| Formula | Space group | Case | Functional | Remark | Result |
|---|---|---|---|---|---|
| Ru₂Al₃ | #139 | W substituting for Al, Al site with multiplicity 2 and Wyckoff letter a | r2SCAN | not checked against measurements | formation energy relative to the most stable W site in the extreme Ru-rich limit, where a native defect has zero formation energy 0.00 eV; formation energy relative to the most stable W site in the extreme Al-rich limit, where a native defect has zero formation energy 0.00 eV; E_f − E_f,min for W sites at mid-range chemical potentials 0.00 eV |
| gaseous YCl3(OH2) | - | name: aquatrichloroyttrium | ωB97M-V//ωB97X-D3(BJ) | - | cation relaxation energy (E_relaxed − E_neutral geometry) -1.08 eV; energy change on structural relaxation of the anion after vertical electron attachment -0.33 eV |
| first intermediate in the aqueous cleavage of the Zr-O bond of Zr(OH)3-OSi(OH)3 (a cluster model of a silicate of Zr) by H3PO4 | - | 3 further explicit waters, etchant at 1 mol/L, a path on which the metal first binds the new group; at this point: with the bond whole and a new group other than water on the metal | B3LYP-D4/C-PCM | - | zirconium–oxygen separation along the bond to the leaving group 1.975 Å |
| reaction Pt(MeCp)(CH3)3(g) + SiH2Cl2(g) → PtSi(s) + cyclo[C(CH2)CHCHCHCH](g) + 3/2 C2H4(g) + 2 H2(g) + 2 HCl(g) | - | - | rev-vdW-DF2 | this method missed its lab check, putting depositions too far uphill | reaction energy from total electronic energies 1.67 eV; Gibbs reaction energy at 200 °C, all gases at 1 bar each -1.54 eV; Gibbs reaction energy at 300 °C, all gases at 1 bar each -2.11 eV; Gibbs reaction energy at 400 °C, all gases at 1 bar each -2.67 eV |
| non-crystalline In–Ga–Zn oxide with [In]:[Ga]:[Zn] = 3:1:1 | - | Ga atom (bonded to 4 O at 1.81 to 1.87 Å) (the lower in coupling of 2 such), quenched structure 3, no defects | HSE06 on r²SCAN geometries | such values missed their lab check; a learned potential made the glass | quadrupole interaction constant C_Q of the ⁷¹Ga nucleus -12.2 MHz |
| solid Zr(C5H4SiMe3)(C7H7) (C5H4SiMe3 has SMILES C[Si](C)(C)c1cc[cH-]c1, C7H7 has SMILES C1=CC=C[CH-]C=C1) | - | P21/c molecular crystal with 4 formula units in the primitive unit cell | rev-vdW-DF2 | this method missed its lab check on differences between like compounds; melting and decomposition are ignored; this method overstates metal-organics' vapor pressures, on average over tenfold; this functional's sublimation energies depend on the pseudopotentials | log10 of the vapor pressure in Pa at 25 °C -2.9; log10 of the vapor pressure in Pa at 75 °C -0.1; log10 of the vapor pressure in Pa at 125 °C 2.0; log10 of the vapor pressure in Pa at 175 °C 3.6; T_sub(P_vap = 1 Torr) 401 K |
| CHF₃ adsorbed on monolayer MoS₂ (freestanding) | - | 0.72 intact molecules per nm² | rev-vdW-DF2//r²SCAN+rVV10 | not checked against measurements | E_ads (negative for stable adsorption) -0.16 eV |
| interstitial H in amorphous In-Ga oxide (In:Ga = 1:5) | - | mean over samples | r²SCAN + transition-state theory | a learned potential made the glass; the activation energy is too high, to judge by measurements | activation energy of the defect diffusion coefficient, charge +1, 100–400 °C 1.33 eV |
| TiN(001)/amorphous Ta₂O₅/TiN(001) with an excess of 5.2 O atoms nm⁻² | - | Ta atom (bonded to 5 O at 1.83 to 2.18 Å; 3.3 Å into the amorphous Ta2O5 from the electrode's outer plane) in a stack | r2SCAN | one small model of the interface | ground-state net Bader charge on the tantalum atom 2.98 e; change in the atom's electron count on creating its core hole, for bands within about 1 eV of the Fermi level 0.39 |
| H interstitial in an amorphous Ga-Zn mixed oxide (Ga:Zn = 1:5 by moles of metal) | - | 150-atom supercell, sample 4 | HSE06 + transition-state theory with r²SCAN prefactors | a learned potential made the glass; the activation energy is too high, to judge by measurements | activation energy of the defect diffusion coefficient, charge +1, 100–400 °C 1.03 eV; log10 of the frequency factor D0 for diffusion in cm²/s, charge +1, 100–400 °C -1.5 |
| reactant-side complex (gas-phase ligand exchange, MoOCl₃ + AlH₃ → MoH(O)Cl₂ + AlH₂Cl) | - | multiplicity = 2 | r²SCAN-D4//ωB97X-D3(BJ) | not checked against measurements | enthalpy minus the summed enthalpies of the isolated reactants, all at 298 K -130.5 kJ mol⁻¹ |
| β-Si3N4 | P63/m | P on Si's site, charge -1, P relaxed off the site, like an interstitial beside a vacancy | HSE06 | its small supercell probably lowers the symmetry | minimum principal value of the onsite force-constant tensor Φii of the phosphorus atom 20.3 eV/Å²; P self-force constant in the principal direction of intermediate stiffness 23.9 eV/Å²; on-site force constant of P along the stiffest direction 33.6 eV/Å² |